DFT results

According to PBEsol on HSE06 geometries, the Si-Ti pair (SiAl–TiAl) in aluminum nitride (AlN) (charge +1, spin 1/2, about C1 symmetry, nucleus: Si with 4 N at 1.75 to 1.78 Å, part of the defect, 3.19 Å from the atom with the most spin) has an integrated spin magnetization in the atom's Voronoi volume of 0.011 electrons.